Computed values

1. Fe3CoB4 (space group Pm): SevenNet-0 (machine-learned potential) formation energy from the elements -0.4 eV per atom
2. C$_{2}$Ge$_{5}$Si$_{5}$ (space group P3m1): GGA-PBE formation energy from the elements 0.4 eV per atom
3. MgGeSi2N4 (space group I-4): PET-OMat-S (machine-learned potential) formation energy from the elements -0.7 eV per atom
4. thallium carbonate (Tl$_{2}$CO$_{3}$) (space group P6$_{3}$/mcm): rSCAN formation energy from the elements -1.2 eV per atom; vs experiment: Tl2CO3 (C2/m): formation enthalpy = -700 kJ/mol, or -1.209 eV/atom (298 K)
5. Ba$_{2}$TiSnO$_{6}$ (space group Fm$\bar{3}$m): SevenNet-l3i5+D3(BJ) (machine-learned potential) formation energy from the elements -2.8 eV per atom
6. LiTa$_{2}$O$_{5}$ (space group Cmcm): r²SCAN (remark: doubtful: it includes the strain energy of another functional's geometry) formation energy from the elements -2.7 eV per atom
7. Mg3ZnO4 (space group Cmmm): r²SCAN (remark: doubtful: it includes the strain energy of another functional's geometry) formation energy from the elements -2.7 eV per atom
8. GaBP$_{2}$ (space group P$\bar{4}$m2): LDA formation energy from the elements -0.2 eV per atom